Computed values

Task: estimate the r²SCAN result for the intrinsic stacking fault on (111) in GaAs (F-43m) (under 2% tensile biaxial strain in the plane, repeated every 45 Å) (remark: not checked against measurements; a shift away from the gap comes only from the repetition).
Answer: calculated bandgap narrowing -0.015 eV, valence band edge shift with respect to the perfect crystal -0.005 eV and conduction-band-edge shift with respect to the defect-free crystal, ΔE_CBM 0.010 eV

Task: estimate the TASK on r2SCAN geometries result for the cubic stacking inclusion, four layers thick, on (0001) in SiC (silicon carbide) (P6_3mc) (both boundaries taken together, periodic images 55 Å apart) (remark: not checked against measurements).
Answer: calculated bandgap narrowing 0.888 eV, valence band edge shift with respect to the perfect crystal 0.126 eV and conduction-band-edge shift with respect to the defect-free crystal, ΔE_CBM -0.761 eV

Q: What does r²SCAN give for the (110) APB in InSb (indium antimonide) (F-43m) (after a lateral shift from the ideal structure, 2% in-plane biaxial compressive strain, fault spacing 30 Å) (remark: not checked against measurements)?
A: The calculated bandgap narrowing is 0.104 eV, the valence band edge shift with respect to the perfect crystal is 0.042 eV and the conduction-band-edge shift with respect to the defect-free crystal, ΔE_CBM is -0.062 eV.

Task: estimate the HSE06 on r2SCAN geometries result for the shifted (110) antiphase boundary in AlN (aluminum nitride) (F-43m) (laterally translated relative to the ideal structure, repeat distance of 30 Å) (remark: not checked against measurements; a shift away from the gap comes only from the repetition).
Answer: calculated bandgap narrowing 0.109 eV, valence band edge shift with respect to the perfect crystal 0.184 eV and conduction-band-edge shift with respect to the defect-free crystal, ΔE_CBM 0.075 eV

Q: What does HSE06 on r2SCAN geometries give for the intrinsic I2 fault on the (0001) plane in GaN (gallium nitride) (P6_3mc) (repeat distance 52 Å) (remark: may be wrong, to judge by measurements)?
A: The calculated bandgap narrowing is 0.076 eV, the valence band edge shift with respect to the perfect crystal is 0.039 eV and the conduction-band-edge shift with respect to the defect-free crystal, ΔE_CBM is -0.037 eV.

Task: estimate the r²SCAN result for the extrinsic stacking fault (ESF) on (111) in InAs (indium arsenide) (F-43m) (repeat distance 56 Å) (remark: not checked against measurements; a shift away from the gap comes only from the repetition).
Answer: calculated bandgap narrowing -0.003 eV, valence band edge shift with respect to the perfect crystal 0.008 eV and conduction-band-edge shift with respect to the defect-free crystal, ΔE_CBM 0.011 eV

Task: estimate the HSE06 on r2SCAN geometries result for the shifted (110) antiphase boundary in BeTe (beryllium telluride) (F-43m) (laterally translated relative to the ideal structure, repeat distance of 30 Å) (remark: not checked against measurements).
Answer: calculated bandgap narrowing 0.103 eV, valence band edge shift with respect to the perfect crystal 0.070 eV, conduction-band-edge shift with respect to the defect-free crystal, ΔE_CBM -0.033 eV and calculated band gap of the perfect crystal 2.690 eV

Task: estimate the HSE06 on r2SCAN geometries result for the intrinsic-type stacking fault on the (111) plane of Si (silicon) (Fd-3m) (ε⊥ = +3% (tension positive), energies as enthalpies at the resulting constant normal stress, period 45 Å) (remark: not checked against measurements; a shift away from the gap comes only from the repetition).
Answer: calculated bandgap narrowing 0.022 eV, valence band edge shift with respect to the perfect crystal 0.059 eV and conduction-band-edge shift with respect to the defect-free crystal, ΔE_CBM 0.037 eV

Task: estimate the TASK on r2SCAN geometries result for the IDB* configuration of the (10-10) inversion domain boundary in InN (indium nitride) (P6_3mc) (repeat distance 31 Å) (remark: not checked against measurements; a shift away from the gap comes only from the repetition).
Answer: calculated bandgap narrowing -0.002 eV, valence band edge shift with respect to the perfect crystal 0.016 eV and conduction-band-edge shift with respect to the defect-free crystal, ΔE_CBM 0.018 eV

Task: estimate the HSE06 on r2SCAN geometries result for the intrinsic stacking fault on (111) in InP (F-43m) (under 3% tensile strain along the plane's normal, counting the work against that constant stress, repeated every 49 Å) (remark: not checked against measurements; a shift away from the gap comes only from the repetition).
Answer: calculated bandgap narrowing -0.002 eV, valence band edge shift with respect to the perfect crystal 0.008 eV and conduction-band-edge shift with respect to the defect-free crystal, ΔE_CBM 0.010 eV

Task: estimate the TASK on r2SCAN geometries result for the coherent twin boundary on (111) in GaSb (F-43m) (a rotation twin, under 3% compressive strain along the plane's normal, counting the work against that constant stress, repeated every 34 Å) (remark: not checked against measurements; a shift away from the gap comes only from the repetition).
Answer: calculated bandgap narrowing 0.044 eV, valence band edge shift with respect to the perfect crystal -0.004 eV and conduction-band-edge shift with respect to the defect-free crystal, ΔE_CBM -0.049 eV

Q: What does TASK on r2SCAN geometries give for the (110) APB in ZnS (zinc sulfide) (F-43m) (laterally translated relative to the ideal structure, repeat distance of 30 Å) (remark: not checked against measurements)?
A: The calculated bandgap narrowing is 2.353 eV, the valence band edge shift with respect to the perfect crystal is 1.248 eV and the conduction-band-edge shift with respect to the defect-free crystal, ΔE_CBM is -1.105 eV.